DFT results

r²SCAN+D3(BJ) run on GaSe, sheet finished: calculated minimum direct band gap = 2.674 eV
HSE06@PBE run on NaSnN (space group P63mc, #186), -3% uniaxial deformation along [0001] finished: calculated minimum direct band gap = 2.176 eV